{"compound": "In2GaSb3(010)", "space_group": "Imm2", "system": "film thickness 13.5 Å", "method": "PBEsol", "E_vac − E_VBM [eV]": 4.5}
{"compound": "Sc4AlGaN6", "space_group": "C2/m", "system": "(010) surface, 9.2 Å film", "method": "vdW-DF-cx", "E_vac − E_VBM [eV]": 3.2}
{"compound": "HfO2", "space_group": "P42/nmc", "system": "(100) surface, 9.0 Å film", "method": "LDA", "E_vac − E_VBM [eV]": 5.3}
{"compound": "rhombohedral yttrium oxide fluoride(0001)", "space_group": "R-3m", "system": "film thickness 18.8 Å", "method": "LDA", "E_vac − E_VBM [eV]": 6.7}